Simulation summary

optB88-vdW//rev-vdW-DF2 predicts that Al(CH3CH(CH2)CH3)3Cl* → Al(CH3CH(CH2)CH3)3* + Cl* on the Al-terminated RuAl(100) surface (remark: this method puts whole depositions too far uphill) has a reaction energy (each species adsorbed separately) of 0.00 eV. r2SCAN+rVV10 gives the band of the twist of NH2 bonded to two Hf (mixed with the wag of NH2 bonded to two Hf; 2 modes per cell) at the reacting site before the step N-H* + MoO2Cl2 → N-MoO2Cl* + HCl on aminated monoclinic HfO2(001) bearing 3.8 μ-NH2 and 3.8 μ-OH per nm² (simulation cell of 1.1 nm²) a share of the named motion in the band of 59 %. DD-r2SCAN predicts that Zn on Si's site next to interstitial Co in diamond cubic Si [Fd-3m] (net spin 1 μB at charge 0 and 2 μB at charge -1) (remark: the spin is unsure) has a transition level above valence band (0/-1) of 0.37 eV and a transition level below conduction band (0/-1) of 0.78 eV. r2SCAN+rVV10 gives the reaction HBr(g) → Br(surface) + 1/2 H2(g) on initially bare Ru(10-10), after adsorbing 2.2 Br per nm² (0.92 nm² cell) (remark: this method missed its lab check; its electronic state is in doubt; r2SCAN+rVV10's magnetism here may be an artefact) a mean reaction energy (from zero up to this coverage) of -2.20 eV. HSE06 on r2SCAN geometries predicts that an O atom (bonded to 4 Zn; 3.78 Å from the defect) at an O vacancy holding one H (charge -1; as H on metal; the missing O was bonded to 1 In and 3 Zn; nearest metals Zn at 1.8 Å, Zn at 2.0 Å, Zn at 2.2 Å, In at 2.7 Å and Zn at 3.0 Å) in amorphous oxide of In and Zn in the atomic ratio 1:5 (remark: such values missed their lab check; a learned potential made the glass; it may ionize in a larger cell; metals trap two of the electrons, and in HSE06 such forms are almost never as stable as charge +1; includes a lasting rearrangement of the glass) has a quadrupole coupling C_Q of ¹⁷O of 3.35 MHz. RPBE gives a Si dangling bond (backed by three Si, a centre of the Pb family) near the interface of SiO2 on Si0.75Ge0.25(110) strained to Si (0.7 Å into the Si0.75Ge0.25 from interface 2, total charge 0, reaction: Si-H + HF → Si-F + H2) (remark: one path at one site in one model; an end point may not be fully relaxed; not checked against measurements) a forward barrier of 1.16 eV. HISS predicts that interstitial Ga near the a-Al2O3/a-InGaZn4O7 interface (d = 0.2 Å into a-Al2O3 (interface 1), coordination 4 O for charge +3 and 3 O + 2 Zn for charge +1) (remark: one site in one model; includes a wider rearrangement of the stack; the defect moves or rebonds away from this site; not converged with the cell's size; its depth differs with its charge; the same calculation in HSE06 missed its lab check) has an effective correlation energy U (charge +2) of -1.16 eV. DD-r2SCAN predicts that a Si–Ta defect pair (SiHf–TaHf) in ordered Hf0.5Zr0.5O2 [Pc, No. 7] (ordered phase of the alloy, minimum-energy defect configuration at each q) (remark: not checked against measurements) has a relaxation volume (charge -1, Fermi level at the valence band top) of 2.2 Å³, a relaxation volume (charge -1, Fermi level at the conduction band bottom) of 0.1 Å³, a slope of the formation energy with tensile biaxial strain in the (001) plane (charge -1, Fermi level at the valence band top) of -162 meV/% and a slope of the formation energy with tensile strain under uniaxial stress along [100] (charge -1, Fermi level at the valence band top) of -68 meV/%. transition-state theory on r2SCAN on r2SCAN+rVV10 geometries predicts that one Kr atom in amorphous Ta2O5 (remark: not checked against measurements; a learned potential made the glass; uncertain by an order of magnitude or more; a real film may be far more permeable; in some cells one of the path's saddles is unconfirmed, so the barrier may be too low, or the energy may include a settling of the glass) has a log10 of the permeability in mol/(m s Pa) (dilute gas, 25 °C, median over 5 cells) of -83.9, a log10 of the permeability in mol/(m s Pa) (dilute gas, 200 °C, median over 5 cells) of -58.2 and a log10 of the permeability in mol/(m s Pa) (dilute gas, 400 °C, median over 5 cells) of -45.2. r2SCAN+rVV10 predicts that the band of the skeletal bend at C bonded to three C and Ru (the 2nd highest in wavenumber of 3 such; 2 modes per cell) at the reacting site after the step Ru(dmbd)(CO)3 → Ru(dmbd)(CO)2* + CO* (dmbd = 2,3-dimethylbutadiene) on clean (110) surface of tungsten (simulation cell of 1.1 nm²) (remark: not checked against measurements; the product may have lower forms) has an infrared intensity (per cell, field normal to the surface) of 0.2 km/mol. rev-vdW-DF2 predicts that the surface reaction MoF5_ads → MoF4_ads + F_ads on Mo(110) with 10.7 × 10¹⁴ cm⁻² of preadsorbed NH (A = 1.12 nm²) (remark: this method missed its lab check on clean surfaces' barriers; the barrier may be too high, as the path starts above the reactants' lowest state; the saddle has no imaginary mode on a rigid slab; the layer rearranges into a higher form than its reference, and a lower one may exist) has an energy of the transition state relative to the gas-phase reactant of -1.96 eV and an energy of the transition state less that on the clean surface, both relative to the gas of 1.94 eV. ωB97M-V//ωB97X-D3(BJ) predicts that the gas-phase dissociative ionization e⁻ + Y(NCO)3 → Y(NCO)2⁺ + NCO + 2 e⁻ (remark: not checked against measurements) has a thermochemical threshold energy at 0 K of 11.65 eV.